Computed values

Task: estimate the HSE06 ΔSCF on r²SCAN+rVV10 geometries result for a C atom (bonded to 2 H, N and C) of intact adsorbed (3-aminopropyl)triethoxysilane on hydroxylated monoclinic ZrO2(-111) surface (4.5 bridging OH/nm²) (surface concentration Γ = 0.75 nm⁻²) (remark: not checked against measurements; a bond of the surface opens).
Answer: core-level C 1s binding-energy shift (relative to C bonded to 2 H, N and C in gaseous APTES) -0.34 eV

Q: What does r²SCAN ΔSCF give for antisite Si on the C sublattice neighboring a substitutional F impurity at the C site in 4H-SiC (4H polytype, charge +1, on the C site with 4 Si at 1.89 Å, atom: C with 4 Si at 1.86 to 1.92 Å, 3.2 Å from the defect) (remark: such values missed their lab check)?
A: The C 1s binding energy shift with respect to the corresponding site in the pristine bulk is 0.86 eV, the C 1s binding energy minus its site-averaged value in the defect-free lattice is 0.83 eV, the initial-state term of ΔE_B(C 1s) (defective minus perfect crystal, same site) is 0.93 eV and the final-state term of the C 1s CLS (referenced to the equivalent site in the defect-free bulk) is -0.07 eV.